Simulation summary

Os₄GdCsSi₄ [P4/mmm] | DFT (r2SCAN) | G 39 GPa | E-modulus 98 GPa
Mo₁₂NbZr₄SbO₄₈ [P31m] | r²SCAN+rVV10 | G 21 GPa | E-modulus 53 GPa
ScTc [Pm-3m] | DFT (r2SCAN) | G 18.5 GPa | E-modulus 52.9 GPa
ZnCa₄Si₃ [Imm2] | DFT (r2SCAN) | G 36 GPa | E-modulus 87 GPa
TaTi₅KSi₁₀As₂ [Imm2] | DFT (r2SCAN) | G 61 GPa | E-modulus 153 GPa
Na2PaI6 [Pnnm] | r²SCAN+rVV10 | G 7 GPa | E-modulus 18 GPa
Zr₈BiTe₁₅ [C2/m] | DFT (r2SCAN) | G 15 GPa | E-modulus 36 GPa
Pt [Fm-3m] | DFT (LDA) | G 67 GPa | E-modulus 186 GPa [measured: shear modulus = 60.8 GPa (293 K), Young's modulus = 172 GPa (fcc)]
NaHoGe2Te4 [P21/m] | r²SCAN+rVV10 | G 23 GPa | E-modulus 56 GPa
NbFeSn [F-43m] | DFT (r2SCAN) | G 74 GPa | E-modulus 187 GPa
Zr₂Al₂S₂F₇ [I4/mmm] | DFT (r2SCAN) | G 68 GPa | E-modulus 171 GPa
Sc4O [P63/mmc] | DFT-PBEsol | G 43 GPa | E-modulus 108 GPa
SrTi2O5 [Pbam] | DFT (r2SCAN) | G 70.9 GPa | E-modulus 183 GPa
YAlI2Br4 [P-1] | r²SCAN+D4 | G 4 GPa | E-modulus 10 GPa
Rh₂ZrScSbTe [P-4m2] | r²SCAN+rVV10 | G 61 GPa | E-modulus 160 GPa
Zr₃Sc₄N₈ [R-3m] | DFT (r2SCAN) | G 152 GPa | E-modulus 367 GPa